- interstitial H atom close to the interface of amorphous HfO2 with single-layer WS2, distance to interface 1 = 4.3 Å, in a-HfO2, local coordination 1 Hf + 1 O at q = +1, 2 Hf at q = -1: r2SCAN+rVV10 (remark: one site in one model; one charge is only metastable; its depth differs with its charge; the same calculation in HSE06 missed its lab check) trap energy above the valence band of 1L WS2, +1/-1 transition 1.99 eV